{"compound": "Zn2SrAs2", "space_group": "P-3m1", "method": "DFT (r2SCAN)", "density [g/cm³]": 5.47, "energy above competing phases [meV/atom]": -91, "cohesive energy [eV/atom]": 2.91}
{"compound": "CdAsP", "space_group": "Pna21", "method": "DFT (r2SCAN)", "volume [Å³/atom]": 25.2}
{"compound": "SnHf2", "space_group": "Pnma", "system": "(012)-oriented surface", "method": "r²SCAN+rVV10", "surface energy [J/m2]": 1.90}
{"compound": "β-V2O5", "method": "the Bethe-Salpeter equation for an X-ray absorption spectrum (on r²SCAN's bands)", "cross-section at the first peak of the O K edge by the Bethe-Salpeter equation [Mb]": 2.47}